{"formula": "MgH2O2", "case": "sheet", "xc": "PBEsol+D3(BJ)", "remark": "without LO-TO splitting", "highest-frequency Γ mode without LO–TO splitting [cm-1]": 3755}
{"formula": "rhombohedral Ni3Co3Cu2", "sg": "R-3m", "xc": "PET-OMat-S (machine-learned potential)", "minimum optical phonon frequency ω_min at the Γ point (imaginary modes negative) [cm-1]": 94.28}
{"formula": "Co7Ge4", "sg": "P-6m2", "case": "+1% biaxial strain in the (0001) plane", "xc": "DFT (LDA)", "total magnetic moment per atom [Bohr magnetons per atom]": 0.20}
{"formula": "cubic Ti2CaBaO6", "sg": "Fm-3m", "xc": "PET-OMAD-S+D3(BJ) (machine-learned potential)", "minimum optical phonon frequency ω_min at the Γ point (imaginary modes negative) [cm-1]": -133.7}